At the DFT (PBEsol) level, B2 LaTl shows a density of states within about 0.4 eV of the Fermi level of 0.918 states/eV per atom. According to MS-PBEl, SnCo3Ge2 (P6/mmm) has a density of states within about 0.4 eV of the Fermi level of 0.384 states/eV per atom. According to r2SCAN meta-GGA, a neutral Sc vacancy (13-fold site) in Sc3Ge2 (R-3) (30-atom cell) has a mean outward shift of the defect site's first shell of neighbours of -0.061 Å and a largest shift of a host atom of 0.557 Å. At the r2SCAN+D4 level, ordered Rb0.2K0.8F (100) (C2/m) (11.0 Å film) shows a surface energy of 0.7 J/m2. At the r2SCAN meta-GGA level, AgGaSc2 (110) (P4/mmm) (4.7 Å film) shows a surface energy of 1.3 J/m2. According to r2SCAN meta-GGA, a gallium atom occupying an aluminum lattice site (site 6 of 7) in Al11Ti4Zn (P4mm) (4.55% Ga) has a density of states within about 0.4 eV of the Fermi level of 0.344 states/eV per atom. At the r2SCAN meta-GGA level, a neutral Co vacancy in Nb2Co3Cu (R-3m) (24-atom cell) shows a mean outward shift of the defect site's first shell of neighbours of -0.092 Å and a largest shift of a host atom of 0.114 Å. At the DFT (PBEsol) level, the (110) surface of HfTa3Si2 (Fmm2) (8.8 Å film) shows a work function of 4.0 eV. According to HSE06 hybrid DFT, Ru3W (100) (I4/mmm) (9.5 Å film) has a density of states within about 0.2 eV of the Fermi level of 0.661 states/eV per atom. According to DFT-LDA, a gallium atom occupying an aluminum lattice site in AlH6IO4 (C2/c) (1 in 4) (remark: doubtful: it includes the strain energy of another functional's geometry) has a substitution energy of 3.4 eV. According to DFT-LDA, a 2D sheet of GeI4Pb (C2/m) (1 layer) has an electron affinity of 4.2 eV. At the optB86b-vdW level, As2Cl2Hg3 (P-1) shows a calculated band gap of 0.8 eV. At the HSE06 hybrid DFT level, Al4SnSiTe2 (I-4) shows a density of 3.752 g/cm³, a mean distance to the nearest neighbour of 2.543 Å, a lattice constant a of 6.077 Å, a lattice constant c of 12.22 Å, a mean distance from Si to its 4 nearest neighbours of 2.443 Å and a mean distance from Sn to its 4 nearest neighbours of 2.622 Å. According to PBEsol+DMFT, a titanium atom occupying a vanadium lattice site in 1T-S2V (1 in 9) has a largest lasting moment of a d shell in the paramagnet of 0.492 μB and a largest instantaneous moment of a d shell of 1.850 μB. At the r2SCAN+D3(BJ) level, a nitrogen atom occupying a sulfur lattice site in 1T-NbS2 (1 in 18) shows a substitution energy of 0.9 eV. At the r2SCAN meta-GGA level, ordered In1.5Ga0.5NAs (010) (Cm) (3.8 Å film) shows a calculated band gap of 1.9 eV.